{"formula": "InUS4", "sg": "P2/m, No. 10", "xc": "HSE", "calculated band gap [eV]": 2.33}
{"formula": "Lu2CI2", "sg": "R-3m, No. 166", "xc": "r²SCAN+rVV10", "electron mass (in the ab plane) [m_e]": 0.33, "electron mass (along c) [m_e]": 5.0}
{"formula": "Y2Ru3Ir", "sg": "P63/mmc, No. 194", "xc": "r²SCAN", "reflectance (450 nm) [%]": 59, "reflectance (550 nm) [%]": 64, "reflectance (633 nm) [%]": 65, "reflectance (650 nm) [%]": 65}
{"formula": "Ti2Pt2Au", "sg": "P4/mbm, No. 127", "xc": "r²SCAN", "resistivity times mean free path along worst axis [×10⁻¹⁶ Ω m²]": 17.6}
{"formula": "Eu2Pb", "sg": "Pnma, No. 62", "xc": "r²SCAN", "remark": "metallic, and in good metals electrons carry most of the heat", "bulk over shear modulus": 1.58, "longitudinal sound speed [km/s]": 2.34, "transverse sound speed [km/s]": 1.37, "mean sound speed [km/s]": 1.52, "Debye temperature [K]": 139, "minimum lattice thermal conductivity [W/(m K)]": 0.27}
{"formula": "La2ZnMnO6", "sg": "P21/c", "xc": "r²SCAN+U", "bulk over shear modulus": 2.20, "longitudinal sound speed [km/s]": 6.16, "transverse sound speed [km/s]": 3.28, "mean sound speed [km/s]": 3.66, "Debye temperature [K]": 478, "minimum lattice thermal conductivity [W/(m K)]": 1.4}
{"formula": "Na2CrF4", "sg": "P21/c", "xc": "r²SCAN+U", "mean Bader charge (Na) [e]": 0.90, "mean Bader charge (Cr) [e]": 1.56, "mean Bader charge (F) [e]": -0.84}
{"formula": "Mg3Zn7Al2", "sg": "R-3m", "xc": "r²SCAN", "width of hyperbolic range [eV]": 0.00, "mean interband ε2 from 800 to 2500 nm": 84}
{"formula": "AuInZrTe3", "sg": "P21/m, No. 11", "xc": "HSE", "calculated least direct gap [eV]": 0.40, "calculated band gap with spin-orbit coupling [eV]": 0.21, "calculated least direct gap with spin-orbit coupling [eV]": 0.36}
{"formula": "trimagnesium dinitride", "sg": "P63/mmc, No. 194", "xc": "r²SCAN shifted to the HSE06 gap", "calculated onset above band gap [eV]": 0.05, "onset of direct absorption at 10 per μm [eV]": 3.59, "direct absorption at 589 nm [per μm]": 0.00, "efficiency of an ideal solar cell 0.5 μm thick by direct absorption [%]": 10.7}
{"formula": "AgZn2AlO4", "sg": "I-42m, No. 121", "xc": "r²SCAN shifted to the HSE06 gap", "refractive index at 589 nm (across c)": 2.02, "refractive index at 589 nm (along c)": 2.00}
{"formula": "ZnFe(O2)F5", "sg": "Imma", "xc": "r²SCAN+U", "shear modulus [GPa]": 22.0, "Young's modulus [GPa]": 54.8, "Poisson ratio": 0.25, "density [g/cm³]": 3.36, "hydrostatic bulk modulus [GPa]": 18.3, "universal anisotropy index": 5.3}
{"formula": "Ba2MnO3", "sg": "C2/c, No. 15", "xc": "r²SCAN+U", "hole mass (at 13° from the normal to the ab plane) [m_e]": 17, "hole mass (along b) [m_e]": 40}
{"formula": "V6W5Ru", "sg": "Immm, No. 71", "xc": "r²SCAN", "volume [Å³ per atom]": 14.2}
{"formula": "Ni2Pd8Al", "sg": "C2/m, No. 12", "xc": "r²SCAN", "mean Bader charge (Ni) [e]": 0.37, "mean Bader charge (Pd) [e]": -0.32, "mean Bader charge (Al) [e]": 1.82}
{"formula": "YInBi2", "sg": "P4/mmm, No. 123", "xc": "r²SCAN+rVV10", "bulk modulus [GPa]": 52}
{"formula": "MgW4O12", "sg": "P1", "xc": "r²SCAN+U", "electrons per atom (filled shells, W 5d)": 3.1, "band centre from the Fermi level (filled shells, W 5d) [eV]": -6.47, "electrons per atom (filled shells, O 2p)": 4.9, "band centre from the Fermi level (filled shells, O 2p) [eV]": -5.34}
{"formula": "Cu4ZrTe4", "sg": "I-42m, No. 121", "xc": "r²SCAN+rVV10", "gap slope with pressure [meV/GPa]": -31.5, "calculated gap slope with log volume [eV]": 1.88, "calculated least direct gap slope with log volume [eV]": 1.25, "hydrostatic bulk modulus [GPa]": 59.6}
{"formula": "CaAuF5", "sg": "P-1, No. 2", "xc": "r²SCAN", "elastic constant (C24) [GPa]": -6.0, "elastic constant (C25) [GPa]": 1.0, "elastic constant (C26) [GPa]": 0.1, "elastic constant (C34) [GPa]": 1.3, "elastic constant (C35) [GPa]": -10.9, "elastic constant (C36) [GPa]": -0.9}
{"formula": "La2Au4GeSi3", "sg": "P-4m2, No. 115", "xc": "r²SCAN", "unscreened plasma energy of free electrons [eV]": 4.39, "least unscreened plasma energy over polarisations [eV]": 3.20, "lowest plasmon [eV]": 13.25, "sunlight absorbed by an opaque piece [%]": 42, "daylight through a 10 nm film [%]": 21, "width of hyperbolic range [eV]": 0.00}
{"formula": "Zn2MnN3", "sg": "Cmc21, No. 36", "xc": "r²SCAN", "formation energy [eV per atom]": -0.17}
{"formula": "K2CeNpTe4", "sg": "P2/m, No. 10", "xc": "r²SCAN+rVV10", "mean electron effective mass [electron masses]": 24.00}
{"formula": "LiBaRu2O8", "sg": "C2/m", "xc": "HSE", "sizes of the largest moments within atomic spheres (Ru) [μB]": 0.61, "sizes of the largest moments within atomic spheres (O) [μB]": 0.13}
{"formula": "Ir2MoAl", "sg": "P4/mmm", "xc": "r²SCAN", "interband ε2 (3 eV)": 20, "interband ε2 (5 eV)": 10}